When the gas-phase reaction WF5 → WF4 + F is calculated with a collision-limit estimate on ωB97M-V//PBE0-D3(BJ) with Lindemann falloff (remark: not checked against measurements), the lg(k_upper / s⁻¹) at 300 °C, 100 Pa of N₂ is -24.3.
When the gas-phase reaction POF3 → PF3 + O is calculated with a collision-limit estimate on ωB97M(2)//PBE0-D3(BJ) with Lindemann falloff (remark: not checked against measurements; the products need a change of spin), the lg(k_upper / s⁻¹) at 300 °C, 100 Pa of N₂ is -32.4.
We ran a collision-limit estimate on PBE0-D3(BJ) with Lindemann falloff on the gas-phase reaction Al(N(CH3)2)F2 → AlF2 + N(CH3)2 (remark: not checked against measurements) and found that its lg(k_upper / s⁻¹) at 300 °C, 100 Pa of N₂ is -14.0.
We ran a collision-limit estimate on ωB97M-V//PBE0-D3(BJ) with Lindemann falloff on the gas-phase reaction MoOF3 → MoOF2 + F (remark: not checked against measurements) and found that its lg(k_upper / s⁻¹) at 300 °C, 100 Pa of N₂ is -24.5.
We ran a collision-limit estimate on ωB97M-V//PBE0-D3(BJ) with Lindemann falloff on the gas-phase reaction AlH2(CH3CH(CH3)O) → AlH(CH3CH(CH3)O) + H (remark: not checked against measurements) and found that its lg(k_upper / s⁻¹) at 300 °C, 100 Pa of N₂ is -16.1.
We ran transition-state theory on PBE0-D3(BJ) with Lindemann falloff on the gas-phase reaction Al(EtCp) → AlH + cyclo[C(CHCH3)CHCHCHCH] (remark: the same calculation in ωB97M-V missed its lab check on main-group rates; the saddle lies below the separated products) and found that its lg(k_upper / s⁻¹) at 300 °C, 100 Pa of N₂ is -9.5.
We ran a collision-limit estimate on r2SCAN-D4//PBE0-D3(BJ) with Lindemann falloff on the gas-phase reaction BH2N(C(CH3)(NCH3))(CH3) → BHN(C(CH3)(NCH3))(CH3) + H (remark: not checked against measurements) and found that its lg(k_upper / s⁻¹) at 300 °C, 100 Pa of N₂ is -14.6.
We ran a collision-limit estimate on ωB97M-V//PBE0-D3(BJ) with Lindemann falloff on the gas-phase reaction Ti(CH3)2Cp2 → Ti(CH3)Cp2 + CH3 (remark: not checked against measurements) and found that its lg(k_upper / s⁻¹) at 300 °C, 100 Pa of N₂ is 4.1.
When the gas-phase reaction IrCl(CO)3 → Ir(CO)3 + Cl is calculated with a collision-limit estimate on CCSD(T)//PBE0-D3(BJ) with Lindemann falloff (remark: not checked against measurements), the lg(k_upper / s⁻¹) at 300 °C, 100 Pa of N₂ is -18.0.
When the gas-phase reaction AlH2(Me-amd) → AlH2 + Me-amd (Me-amd: N,N'-dimethylacetamidinate) is calculated with a collision-limit estimate on r2SCAN-D4//PBE0-D3(BJ) with Lindemann falloff (remark: not checked against measurements), the lg(k_upper / s⁻¹) at 300 °C, 100 Pa of N₂ is -24.5.
When the gas-phase reaction Al(C2H5)2(CH3O) → Al(C2H5)2 + CH3O is calculated with a collision-limit estimate on ωB97M-V//PBE0-D3(BJ) with Lindemann falloff (remark: not checked against measurements), the lg(k_upper / s⁻¹) at 300 °C, 100 Pa of N₂ is -25.6.
We ran a collision-limit estimate on ωB97M-V//PBE0-D3(BJ) with Lindemann falloff on the gas-phase reaction SiH3I → SiH3 + I (remark: not checked against measurements) and found that its lg(k_upper / s⁻¹) at 300 °C, 100 Pa of N₂ is -13.9.